DFT results

Q: What does RPBE//rev-vdW-DF2 give for the reaction Ru(dmpd)2* → Ru(dmpd)* + dmpd* on Ru(0001) precovered with 7.5 O per nm² (1.59 nm² cell, dmpd: 2,4-dimethylpentadienyl) (remark: the barrier may be far too high, as the path may not begin at the reactant's lowest pose; any barrier to entering the layer is left out; DFT didn't follow the whole path; the saddle is mainly another motion than the bond's breaking)?
A: The saddle-point energy with respect to the gaseous reactant is 2.78 eV.

Task: estimate the RPBE//rev-vdW-DF2 result for the reaction MoCp2Cl2* → Mo(cyclo[CCHCHCHCH])CpCl2* + H* on Mo(110) precovered with 9.1 NH per nm² (periodic surface cell of 1.75 square nanometres) (remark: the layer has a lower arrangement that the search missed; the layer rearranges into a higher form than its reference, and a lower one may exist; the barrier may be too low, as DFT didn't follow the whole path; any barrier to entering the layer is left out).
Answer: saddle-point energy with respect to the gaseous reactant 1.98 eV

Task: estimate the RPBE//rev-vdW-DF2 result for the reaction Ir(cod)(Cp)* → Ir(Cp)* + cod* on Ir(111) precovered with 5.6 NH per nm² (1.61 nm² cell, cod: 1,5-cyclooctadiene) (remark: the layer has a lower arrangement that the search missed; the search may have missed a lower arrangement of the layer; DFT didn't follow the whole path).
Answer: saddle-point energy with respect to the gaseous reactant 2.36 eV

Task: estimate the optB88-vdW//rev-vdW-DF2 result for the reaction Al(C2H5)2(Cp)* → Al(C2H5)(Cp)* + C2H5* on Al/Ru-terminated RuAl(110) (remark: the same calculation in rev-vdW-DF2 missed its lab check).
Answer: saddle-point energy with respect to the gaseous reactant -2.93 eV

Task: estimate the optB88-vdW//rev-vdW-DF2 result for the dissociation of SiH3Cl* into SiH3* and Cl* on the Si-terminated (112) surface of tetragonal WSi2 precovered with 14.5 Si/nm² (periodic surface cell of 1.24 square nanometres) (remark: the same calculation in rev-vdW-DF2 missed its lab check on clean surfaces' barriers; the search may have missed a lower arrangement of the layer).
Answer: saddle-point energy with respect to the gaseous reactant -0.05 eV and transition-state energy relative to that on the clean surface, both referenced to the gas phase 0.00 eV

Q: What does optB88-vdW//rev-vdW-DF2 give for the reaction Sc(Me-amd)Cp2* → Sc(CH3NC(CH3)NCH2)Cp2* + H* on Al/Sc-terminated Al3Sc(111) precovered with 2.5 CH3CH(CH2)CH3 per nm² (2.03 nm² cell, Me-amd: N,N'-dimethylacetamidinate) (remark: the same calculation in rev-vdW-DF2 missed its lab check on clean surfaces' barriers; any barrier to entering the layer is left out)?
A: The saddle-point energy with respect to the gaseous reactant is -0.30 eV.

Q: What does rev-vdW-DF2 give for the reaction SiH3CH3* → CH3* + SiH3* on Si-terminated tetragonal MoSi2(112) precovered with 6.5 CH3 per nm² (periodic surface cell of 1.24 square nanometres) (remark: this method missed its lab check on clean surfaces' barriers; the layer has a lower arrangement that the search missed; the barrier may be far too high, as the path may not begin at the reactant's lowest pose; the surface itself rearranges; counts from the reactant's rearranged layer; the top may be too high, as its layer is in a higher form than the reactant's; may include a further rebuilding of the surface)?
A: The saddle-point energy with respect to the gaseous reactant is 2.67 eV and the transition-state energy relative to that on the clean surface, both referenced to the gas phase is 1.74 eV.

Q: What does RPBE//rev-vdW-DF2 give for the reaction Sc(Me-amd)Cp2* → ScCp2* + Me-amd* on Sc/Si-terminated ScSi(010) (axes c < a < b) (Me-amd: N,N'-dimethylacetamidinate)?
A: The saddle-point energy with respect to the gaseous reactant is 0.59 eV.

Q: What does r2SCAN+rVV10//rev-vdW-DF2 give for the decomposition of *RhCl(PF3)2 to *RhCl(PF3) and *PF3 on CO-modified Rh(211) (CO coverage 7.3 nm⁻²) (periodic surface cell of 1.78 square nanometres) (remark: the same calculation in rev-vdW-DF2 missed its lab check on clean surfaces' barriers; the slab's lower magnetic state isn't used)?
A: The saddle-point energy with respect to the gaseous reactant is -3.70 eV.

Q: What does optB88-vdW//rev-vdW-DF2 give for the reaction Cu(dmap)2* → Cu(dmap)* + dmap* on Al-terminated θ-CuAl2(001) precovered with 5.5 C2H5 per nm² (1.83 nm² cell, dmap: 1-dimethylamino-2-propoxide) (remark: the same calculation in rev-vdW-DF2 missed its lab check on clean surfaces' barriers; the surface itself rearranges; the layer rearranges into a higher form than its reference, and a lower one may exist; any barrier to entering the layer is left out)?
A: The saddle-point energy with respect to the gaseous reactant is -0.76 eV.

Task: estimate the RPBE//rev-vdW-DF2 result for the CoH(PF3)4* → CoH(PF3)3* + PF3* step on a mixed Co/Si-terminated CoSi(100) slab carrying 2.6 co-adsorbed PF3 per nm² beforehand (periodic surface cell of 1.56 square nanometres) (remark: any barrier to entering the layer is left out; an earlier saddle may be higher).
Answer: saddle-point energy with respect to the gaseous reactant 1.27 eV

Q: What does RPBE//rev-vdW-DF2 give for IrCl(CO)3* ⟶ Ir(CO)3* + Cl* on a 10.2 nm⁻² H-precovered, Si-terminated IrSi(011) surface (b < a < c) (periodic surface cell of 1.57 square nanometres) (remark: the layer rearranges into a higher form than its reference, and a lower one may exist; any barrier to entering the layer is left out)?
A: The saddle-point energy with respect to the gaseous reactant is 0.29 eV.

Q: What does optB88-vdW//rev-vdW-DF2 give for the reaction SiH3CH3* → CH3* + SiH3* on Ni-terminated δ-Ni2Si(100) (axes b < a < c) precovered with 2.9 PF3 per nm² (periodic surface cell of 1.05 square nanometres) (remark: the same calculation in rev-vdW-DF2 missed its lab check on clean surfaces' barriers; the barrier may be too high, as the path starts above the reactants' lowest state; the layer rearranges into a higher form than its reference, and a lower one may exist)?
A: The saddle-point energy with respect to the gaseous reactant is -0.33 eV.

Task: estimate the rev-vdW-DF2 result for the reaction PtCl2(CO)2* → PtCl2(CO)* + CO* on Si-terminated PtSi(011) (axes b < a < c) precovered with 3.8 CH3 per nm² (periodic surface cell of 1.58 square nanometres) (remark: this method missed its lab check on clean surfaces' barriers; only an estimate, as no saddle converged; further bonds break past the saddle).
Answer: saddle-point energy with respect to the gaseous reactant -1.53 eV